First-principles data

* single Mo adatom on Mo(110) with 25% of the surface-layer atoms replaced by Pt: RPBE (remark: the same calculation in r2SCAN+rVV10 missed its lab check on metal adatoms; the added element's arrangement is assumed) adatom adsorption energy, E_ads = E(slab+atom) − E(slab) − E(atom) -4.755 eV
* clean TiN(100) surface, Mo(C6H6)2 adsorbed on a full inhibitor layer of bis(dimethylamino)dimethylsilane (bound by SiMe2(NMe2)2 → SiC4H12N* + C2H6N*; 1.1 per nm²), 1.78 nm² cell: transition-state theory on rev-vdW-DF2//r2SCAN+rVV10 (remark: not checked against measurements; a structure isn't fully relaxed; its electronic state is in doubt; with estimated vibrations) molecular desorption activation energy from the local Arrhenius slope at 250 °C 0.48 eV, log10(k_des/s⁻¹) for molecular desorption at 150 °C 10.6, log10(k_des/s⁻¹) for molecular desorption at 250 °C 11.8, log10(k_des/s⁻¹) for molecular desorption at 350 °C 12.5
* alpha-quartz SiO2 (P3221), Ir on Si's site, net spin 3 μB at charge 0 and 2 μB at charge -1, in a metastable form at charge -1: HSE transition level ε(0/-1) measured from the VBM 4.37 eV, transition level ε(0/-1) measured down from the CBM 3.45 eV
* amorphous InGaZnO4 (cooled at 3 K/ps), Ga atom (bonded to 4 O; 3.26 Å from the defect) at an O vacancy (charge +2; the missing O was bonded to 2 In, 1 Ga and 1 Zn; nearest metals Zn at 2.0 Å, In at 2.4 Å, Ga at 2.6 Å, In at 2.8 Å and Zn at 3.2 Å): LAK on r2SCAN geometries (remark: such values missed their lab check; a learned potential made the glass) quadrupole interaction constant C_Q of the ⁷¹Ga nucleus 9.3 MHz
* reaction TiBr4* + Si* → TiBr3* + SiBr* on Si-terminated TiSi(210) (axes b < c < a): harmonic transition-state theory on RPBE//rev-vdW-DF2 log10 of the site-normalized forward rate constant in s⁻¹ at unit coverages, 200 °C 7.8, log10 of the site-normalized forward rate constant in s⁻¹ at unit coverages, 300 °C 8.5, log10 of the site-normalized forward rate constant in s⁻¹ at unit coverages, 400 °C 9.1, log₁₀(k_−1/s⁻¹), reverse step, per site with θ = 1 for each reacting adsorbate, T = 300 °C 6.2
* BaZrO3 perovskite, (111) film at 0% biaxial strain, space group P-1, pseudocubic axes a ≤ b ≤ c: GGA-PBEsol (remark: the same calculation in PBEsol on the r2SCAN+rVV10 structure missed its lab check; its symmetry isn't settled) ε∞ along a 4.93, ε^∞_bb 4.93, optical permittivity ε∞ along c 4.97
* pristine Ru(0001), reaction Ru(chd)(CO)3 → Ru(chd)(CO)3* (between the inhibitors; Ru(chd)(CO)3 = tricarbonyl(1,3-cyclohexadiene)ruthenium) at a full inhibitor layer of pyridine (bound by pyridine → pyridine*; 2.5 per nm²), 1.57 nm² cell: r2SCAN+rVV10 (remark: not checked against measurements; the inhibitors move aside, over an unknown barrier; the top may be a constrained point on the way into the layer) apparent barrier (transition state vs. separated reactants) 0.39 eV, activation barrier from the adsorbed state 1.12 eV
* 2×1-reconstructed Si(100) with both atoms of each dimer terminated by one Cl apiece, reaction Cl* + SiH4 → H* + SiH3Cl, 1.18 nm² cell, gas at 10 Pa: transition-state theory on ωB97M-V//r2SCAN+rVV10 (remark: r2SCAN+rVV10 missed its lab check on sticking probabilities) log10 of the net turnover frequency in s⁻¹ at 150 °C, neglecting competing reactions -16.9, log10 of the net turnover frequency in s⁻¹ at 250 °C, neglecting competing reactions -13.3, log10 of the net turnover frequency in s⁻¹ at 350 °C, neglecting competing reactions -10.9, log10 of the net turnover frequency in s⁻¹ at 450 °C, neglecting competing reactions -9.1
* sphalerite-structure AlN:(Ca,Hf) with 12.5 at.% Ca and 12.5 at.% Hf relative to all cations, stress-free, one quasi-random Al36Ca6Hf6N48 cell: r²SCAN (remark: not checked against measurements) a lattice parameter 4.548 Å
* gaseous SiMe2(NEt2), name: (diethylamido)dimethylsilicon: PBE0-D3(BJ)//ωB97X-D3(BJ) (remark: not checked against measurements) ionization energy without geometry relaxation 6.32 eV, IE_ad 5.36 eV, vertical electron affinity (VEA) 0.05 eV, electron affinity E(optimized neutral) − E(optimized anion) 0.73 eV, first VDE of the corresponding monoanion 1.48 eV
* a-InZnO (In:Zn = 1:3), Zn atom (bonded to 4 O; 3.99 Å from the defect) at an O vacancy holding one H (charge -1; as H on metal; the missing O was bonded to 1 In and 3 Zn; nearest metals Zn at 1.5 Å, Zn at 2.0 Å, Zn at 2.1 Å, In at 2.1 Å and In at 3.5 Å): HSE06 on r2SCAN geometries (remark: such values missed their lab check; a learned potential made the glass; it may ionize in a larger cell; metals trap two of the electrons, and in HSE06 such forms are almost never as stable as charge +1; the sign means little, as η is near 1) nuclear quadrupole coupling constant C_Q of ⁶⁷Zn -12.6 MHz
* alpha-Al2O3 (R-3c), vacancy of Al, net spin 1 μB at charge -2 and 0 μB at charge -3: r2SCAN + one-dimensional multiphonon theory with HSE06 coupling (remark: less sure for a partly filled level; from an extrapolated curve; near or past the s-wave limit, so it only shows fast capture; depends on where the coupling is taken; such values missed their lab check badly, and real capture can be far faster) direct multiphonon-emission cross section for valence-band hole capture at 300 K, q = -3 6.2e-15 cm²
* gas-phase dissociative electron attachment e⁻ + SnMe2Br2 → SnMeBr2 + CH3⁻: ωB97M-V//ωB97X-D3(BJ) (remark: not checked against measurements) thermodynamic threshold (T = 0 K) 2.81 eV
* S at the Σ11 (113)[1-10] STGB in fcc Cu, substituting for Cu, 1.18 solute atoms per nm²: LAK + Landauer transport (remark: the same calculation in r2SCAN missed its lab check on pure metals' clean boundaries; may not be converged) added area-specific resistance vs. the undoped boundary 0.184 fΩ m², RA product 0.251 fΩ m², average electron reflection coefficient 22.1 %, Landauer conductance per unit area 0.8811 ×10¹⁵ S/m²
* gas-phase dissociation In(OEt)3 → In(OEt)2 + OEt: B2GP-PLYP-D3(BJ)//ωB97X-D3(BJ) (remark: not checked against measurements; a structure keeps a stray imaginary mode) BDE(0 K) 2.96 eV
* cobalt disilicide (Fm-3m, #225), freestanding 0.71 nm thick membrane with (100) surface orientation, made, 5 atomic layers, both faces Si-terminated, with 7.1 H atoms/nm² adsorbed in an ordered layer on the top face, 300 K, current along [001]: RPBE on rescaled r2SCAN geometries (remark: not checked against measurements) G_ball/W 6.80 G₀/nm, ballistic conductance per unit area 0.734 ×10¹⁵ S/m², ratio of ballistic conductance per cross-sectional area to that of the bulk 0.932, conductivity ratio σ/σ_bulk assuming equal, constant relaxation times 0.745, ballistic conductance ratio G/G_clean (same crystallographic direction) 0.988